{"compound": "reaction Ni(dmap)2* → Ni(CH3N(CH3)CH2C(CH3)O)(dmap)* + H* on Ni/Si-terminated NiSi(111) precovered with 3.9 I per nm²", "system": "1.54 nm² cell, dmap: 1-dimethylamino-2-propoxide", "method": "harmonic transition-state theory on RPBE//rev-vdW-DF2", "remark": "the saddle has no imaginary mode on a rigid slab; any barrier to entering the layer is left out; may be too fast, as any rise to the separated fragments isn't counted", "log10 of the reaction probability per collision from the gas (300 °C, if the layer doesn't block it)": -14.2}
{"compound": "the reaction Ir(MeCp)(chd)* → Ir(cyclo[CH2CHCHCHCHCH])(MeCp)* + H* on Ir(111) precovered with 5.6 CO per nm²", "system": "1.61 nm² cell, chd: 1,3-cyclohexadiene", "method": "harmonic transition-state theory on rev-vdW-DF2", "remark": "this method missed its lab check on clean surfaces' barriers; any barrier to entering the layer is left out; may be too fast, as any rise to the separated fragments isn't counted", "log10 of the reaction probability per collision from the gas (300 °C, if the layer doesn't block it)": 0.0}
{"compound": "the reaction CH3CH(CH3)OH* → CH3CH(CH2)OH* + H* on Rh(111) precovered with 9.9 F per nm²", "system": "1.01 nm² cell", "method": "harmonic transition-state theory on rev-vdW-DF2", "remark": "this method missed its lab check on clean surfaces' barriers; any barrier to entering the layer is left out; may be too fast, as any rise to the separated fragments isn't counted", "log10 of the reaction probability per collision from the gas (300 °C, if the layer doesn't block it)": 0.0}
{"compound": "dissociation of adsorbed HCOOH into CHOH* and O* on Ru(0001) bearing 1.3 2,4-dimethylpentadienyl per nm²", "system": "1.59 nm² cell, dmpd: 2,4-dimethylpentadienyl", "method": "harmonic transition-state theory on rev-vdW-DF2", "remark": "this method missed its lab check on clean surfaces' barriers; any barrier to entering the layer is left out", "log10 of the reaction probability per collision from the gas (300 °C, if the layer doesn't block it)": -3.2}
{"compound": "elementary step chd* → cyclo[CH₂CHCHCHCHCH]* + H* on Mo(110) with coadsorbed O at 10.7 per nm²", "system": "1.12 nm² cell, chd: 1,3-cyclohexadiene", "method": "harmonic transition-state theory on rev-vdW-DF2", "remark": "this method missed its lab check on clean surfaces' barriers; the layer has a lower arrangement that the search missed; the layer rearranges into a higher form than its reference, and a lower one may exist; any barrier to entering the layer is left out; may be too fast, as any rise to the separated fragments isn't counted", "log10 of the reaction probability per collision from the gas (300 °C, if the layer doesn't block it)": 0.0}
{"compound": "MoF₅* dissociation into MoF₄* and F* on Si-terminated Mo₃Si(110) with 14.8 preadsorbed H atoms per nm²", "system": "A = 1.35 nm²", "method": "harmonic transition-state theory on r²SCAN+rVV10//rev-vdW-DF2", "remark": "the same calculation in rev-vdW-DF2 missed its lab check on clean surfaces' barriers; the layer rearranges into a higher form than its reference, and a lower one may exist; may be too fast, as any rise to the separated fragments isn't counted; further bonds break past the saddle", "log10 of the reaction probability per collision from the gas (300 °C, if the layer doesn't block it)": 0.0}
{"compound": "reaction Sc(Me-amd)Cp2* → Sc(cyclo[CCHCHCHCH])(Me-amd)(Cp)* + H* on Al/Sc-terminated Al3Sc(111) precovered with 6.9 CH3 per nm²", "system": "2.03 nm² cell, Me-amd: N,N'-dimethylacetamidinate", "method": "harmonic transition-state theory on RPBE//rev-vdW-DF2", "remark": "may be too fast, as any rise to the separated fragments isn't counted", "log10 of the reaction probability per collision from the gas (300 °C, if the layer doesn't block it)": -34.7}